Simulation summary

Formula	System	Functional	Remark	Result
a-SiO$_2$ with 1.4 free OH/nm²	one impact of a neutral 5 eV F atom, incident along the normal, aimed at a point 0.1 Å from the highest Si atom, on a line that passes 1.28 Å from O at the top and 1.96 Å from H 0.1 Å above the top, slab at 0 K	r2SCAN molecular dynamics	the total energy wasn't well conserved; one trajectory, not a mean; a learned potential made the glass	kinetic energy of the retained atoms at the end of the 418 fs run 1.98 eV; change in potential energy ΔU at the end of the trajectory, t = 418 fs 0.33 eV; energy dissipated by the damping representing the surrounding solid by the end of the 418 fs run 2.57 eV
GaN(0001) with three Cl for every four top Ga atoms	one impact of a neutral 25 eV Xe atom, incident along the surface normal, on a trajectory passing 1.42 Å from the Cl atom 1.8 Å above the top and 0.16 Å from the Ga atom 0.1 Å below the top, substrate at 0 K	r2SCAN molecular dynamics	one trajectory, not a mean	kinetic energy of the retained atoms at the end of the 522 fs run 7.12 eV; change in potential energy ΔU at the end of the trajectory, t = 522 fs 6.81 eV; energy dissipated by the damping representing the surrounding solid by the end of the 522 fs run 8.06 eV